Simulation summary

We ran DFT-r2SCAN on S at the Cl position in Rb₂GeCl₄Br₂ (space group No. 139) (1/16 substitution) and found that its substitution energy E_sub is 2.96 eV.
When a Sr₂MgIn₂(100) slab (space group No. 127) (11.9 Å slab) is calculated with HISS (remark: doubtful: it includes the strain energy of another functional's geometry), the surface energy is 0.60 J/m².
We ran r2SCAN+rVV10 on Ir at the Bi position in kawazulite (Bi₂Te₂Se) (1/14 substitution) and found that its substitution energy E_sub is 1.07 eV.
When a Ta₄Mo(0001) slab (space group No. 166) (9.4 Å slab) is calculated with MS0, the surface energy is 3.40 J/m².
We ran MS1 on WRh2Cu (space group I4/mmm) and found that its electronic density of states near the Fermi level (within about 0.2 eV) is 0.422 states/eV per atom and its average band velocity magnitude at EF is 5.774 10⁵ m/s.
When a NbNiB₂(001) slab (space group No. 62) (12.2 Å slab) is calculated with r2SCAN+rVV10, the work function is 4.80 eV.
We ran DFT (LDA) on HfCoAs (space group No. 62) (remark: doubtful: it includes the strain energy of another functional's geometry) and found that its heat of formation is -0.94 eV atom⁻¹.
We ran DFT-r2SCAN on a PdCrO₄(110) slab (space group No. 109) (8.9 Å slab) and found that its surface energy is 0.94 J/m².